Computed values

LAK on r2SCAN geometries predicts that ZnSe (F-43m) with Na on 3.12% of the Zn sites (6.9×10²⁰ cm⁻³) (periodic array of neutral dopants, at the undoped r2SCAN lattice, no spin-orbit coupling) (remark: not checked against measurements) has a doped-to-undoped band velocity ratio at the Fermi surface, corrected for supercell band folding of 0.90, an unfolded spectral weight at the Fermi level of 85 %, a projection of the band onto Na atoms at the Fermi surface of 0.2 % and a projected weight of the undoped band on the atom to be replaced, at the Fermi surface of 0.7 %.
HISS gives an O vacancy with 2 N in place of 2 O beside it near the interface of amorphous Al2O3 on β-Ga2O3(-201) (1.1 Å into the amorphous Al2O3 from interface 1) (remark: one site in one model; a metastable level in HSE06; the defect moves or rebonds away from this site; includes a wider rearrangement of the stack; the same calculation in HSE06 missed its lab check) a Fermi-level position of the +1/0 charge-state crossover above the β-Ga₂O₃ VBM of 3.90 eV.
r2SCAN on HSE06 geometries gives a Hf–vacancy defect pair (Hf_Al–v_Al) in α-aluminium oxide (space group R-3c, #167) (charge +2, spin 2, about C1 symmetry, nucleus: O with 3 Al at 1.90 to 2.05 Å, 2.84 Å from the atom with the most spin) (remark: the ground state is unsure; in a test radical the isotropic part was over 25% off the all-electron value) a ¹⁷O isotropic hyperfine coupling constant of -23.7 MHz and an anisotropic part b of the ¹⁷O hyperfine interaction (A∥ = a_iso + 2b) of -27.5 MHz.
r2SCAN predicts that an O atom (bonded to 1 Ga and 2 Zn; 2.81 Å from the defect) at an O vacancy holding one H (charge +1; as H on metal; the missing O was bonded to 4 Zn; nearest metals Zn at 1.8 Å, Zn at 1.9 Å, Zn at 2.6 Å, Zn at 2.7 Å and Zn at 3.1 Å) in Ga-Zn-O in the amorphous phase (Ga:Zn at. ratio 1:5) (remark: not checked against measurements; a learned potential made the glass; without the cell's charged background, about 0.2 eV higher per unit of positive charge; with the core hole its sign may differ) has an initial-state O 1s binding energy relative to the average for oxygen in the defect-free film of -0.18 eV and an initial-state O 1s core-level binding energy shift relative to the same atom in the defect-free structure of 0.07 eV.
PBEsol with a finer k-mesh on r2SCAN+rVV10 geometries gives a shorted capacitor of wurtzite Ga0.67Sc0.33N (0001) between Si-ended CoSi2(111) electrodes (8 cation planes thick, ordered alloy with zigzag chains of the rarer cation, fluorite-type CoSi2 strained to fit the film, abrupt single-domain model) (remark: the same calculation in HSE06 missed its lab check) an electron Schottky barrier height with polarization pointing away from the interface of 0.64 eV, an n-type SBH (polarization into the interface) of 1.21 eV, a hole Schottky barrier height with polarization pointing away from the interface of 2.42 eV and a hole barrier Φh at the interface with positive bound polarization charge of 1.85 eV.
r2SCAN+rVV10 predicts that the band of the bend of OH bonded to three Mo (the lower in wavenumber of 2 such; one mode per cell) at the reacting site after the step H2O → OH* + H* (H2O dissociates at a bond to H) on Mo(110) with no preadsorbed species (1.1 nm² cell) (remark: such values missed their lab check in r2SCAN+rVV10; the product may have lower forms) has a band position (harmonic approximation) of 560 cm^-1 and a ν̃_harm with H replaced by ²H of 433 cm^-1.
optB86b-vdW on r2SCAN geometries gives dissolved V in Ti5Si3 (space group P63/mcm) (rich limits set by the pure elements or spontaneous vacancies, ignoring other compounds) (remark: not checked against measurements) an equilibrium Ea for interstitial diffusion from the ground-state site, Ti-rich of 2.54 eV and an equilibrium Ea for interstitial diffusion from the ground-state site, Si-rich of 3.78 eV.
r2SCAN predicts that a B–Sn defect pair (B_C–Sn_C) in diamond (carbon) (in its lowest form at each charge) has a relaxation volume for q = +1, EF at the VBM of 17.1 Å³, a charge-state +1 relaxation volume, Fermi level pinned to the conduction band edge of 17.9 Å³, a change in formation energy per unit tensile biaxial strain in the (001) plane for charge state +1 with the Fermi level at the valence band maximum of -860 meV/%, a rate of change of the formation energy with uniaxial-stress tensile strain along [110], q = +1, Fermi energy at the valence band edge, lowest value over orientations of -493 meV/% and a maximum strain derivative of the defect formation energy over orientations, uniaxial tension along [110], charge state +1, Fermi level at the VBM of -356 meV/%.
PBEsol ΔSCF on r2SCAN+rVV10 geometries gives a C atom (in a molecule with no bond to the surface; bonded to H, N and 2 C; one of 2 alike) of intact adsorbed SiH3(NiPr2) on a-InGaZnO₄ functionalized with OH at 6.9 groups/nm² (coverage 0.86 per nm²) (remark: its lab check passed, but had no case like this; one small patch, and a learned potential made the glass; the surface is metastable, as it has a lower form) a C 1s BE (vs. E_vac of the adsorbate-free surface, one-point calibration to experiment) of 290.61 eV.
ωB97M-V/SMD//B3LYP-D4 predicts that Sn(OH)F₂–OSn(OH)₃ + H2O (aqueous Sn–O cleavage, SnO₂ cluster model) (3 further explicit waters, in pure water, hydrolysis) (remark: this method missed its lab check; the change with temperature is unreliable; the metal has fewer neighbors than in many solids, so may react far more easily than its film; the metal may hold too few waters; ωB97M-V's barriers on metals are below measured ones; forms with a further bridge, which can be much lower, were left out) has a ΔG‡ at 80 °C (maximum rise in G from the reactants or any prior minimum) of 51.6 kJ/mol, a log10 of the pseudo-first-order Eyring rate constant per bond in s⁻¹ at 80 °C in pure water of 5.2, a ΔG‡ at 160 °C (maximum rise in G from the reactants or any prior minimum) of 52.2 kJ/mol and a log10 of the pseudo-first-order Eyring rate constant per bond in s⁻¹ at 160 °C in pure water of 6.7.
LDA predicts that a bilayer of WSSe (Se-W-S from the bottom) on WSSe (S-W-Se from the bottom) sliding from AbA BcB to AbA CaC stacking (at -4% biaxial strain, sites lettered from the bottom, anions in capitals) (remark: not checked against measurements) has a fixed lattice constant (a = (1 + ε)a_monolayer at the applied strain ε) of 3.063 Å, a change in the electrostatic potential discontinuity, top-side minus bottom-side vacuum of 54.2 mV, a switchable 2D sheet polarization (half the size of the change in dipole per area normal to the plane) of 0.240 pC/m, an interlayer slip barrier of 12.91 meV per unit cell, an area-normalized sliding barrier of 1.589 meV Å⁻² and a peak interlayer shear stress τ_max of 457 MPa.
PBEsol predicts that the band of the Ge-Si stretch of Si bonded to three C and Ge (one mode per cell) at the reacting site after the step Ge-H* + SiMe3(NMe2) → Ge-SiMe3* + HNMe2 on 2×1-reconstructed (100) face of germanium with one hydrogen atom chemisorbed on every dimer atom (1.3 nm² cell) (remark: the product may have lower forms) has an avg. bond length (stretching bonds) of 2.410 Å.
PBE0-D3(BJ)//ωB97X-D3(BJ) predicts that the gas-phase ion-pair formation e⁻ + NiH(dmamp) → NiH⁻ + dmamp⁺ (rearranged) + e⁻ (dmamp: 1-dimethylamino-2-methyl-2-propoxo) (remark: not checked against measurements; a ground state's spin is unsure) has a 0 K thermochemical threshold energy of 7.91 eV.
r2SCAN molecular dynamics gives one impact of a neutral 25 eV Ar atom on monolayer of WS2 (incident along the normal, aimed at a point 0.1 Å from the highest W atom, on a line that passes 1.77 Å from S at the top and 1.80 Å from S at the top, slab at 0 K, depths below the host's highest atom, negative above it) (remark: one trajectory, not a mean) an instantaneous projectile kinetic energy (t = 1.2 fs) of 25.02 eV, an instantaneous projectile kinetic energy (t = 7.1 fs) of 24.84 eV, an instantaneous projectile kinetic energy (t = 13.1 fs) of 23.63 eV, an instantaneous projectile kinetic energy (t = 19.4 fs) of 18.86 eV, an instantaneous projectile kinetic energy (t = 27.1 fs) of 9.03 eV and an instantaneous projectile kinetic energy (t = 38.6 fs) of 0.24 eV.
RPBE ΔSCF on r2SCAN+rVV10 geometries predicts that a Ti atom (bonded to 4 O, and to Ir of the surface) of intact adsorbed Ti(OMe)4 on bare Ir(111) (coverage 0.98 per nm²) (remark: its lab check passed, but had no case like this; its calibration, in a metal, may not carry over; less sure for a transition metal in a compound) has a Ti 2p3/2 core-level binding energy relative to EF (calibrated against one experimental peak) of 455.40 eV.
rev-vdW-DF2 gives BH₃ on Ru(10-15) in the presence of preadsorbed acac (1.8 ligands/nm²) (1.69 nm² cell, acac: acetylacetonate) (remark: this method missed its lab check on clean surfaces; the clean surface's cell may differ in width) an adsorption energy penalty vs. the clean surface (positive = weaker binding) of -0.03 eV.